{"formula": "amorphous-phase InGaZnO₄", "case": "In atom (with a share of the trapped electrons; neighbours O at 2.14, 2.32, 2.46 and 2.47 Å; nearest metal Zn at 3.04 Å; 2.65 Å from the defect) at interstitial H (charge -1; as a hydroxyl; nearest metals Zn at 2.3 Å, Zn at 2.5 Å, Zn at 2.6 Å, In at 2.7 Å and Ga at 3.3 Å)", "xc": "r²SCAN", "remark": "not checked against measurements; a learned potential made the glass; it may ionize in a larger cell; metals trap two of the electrons, and in HSE06 such forms are almost never as stable as charge +1; without the cell's charged background, about 0.2 eV higher per unit of positive charge; with the core hole its sign may differ", "In 1s BE shift (initial state only) vs. mean In BE of the defect-free film [eV]": -0.02, "initial-state chemical shift of the In 1s XPS binding energy from the same atom's defect-free value [eV]": -0.41}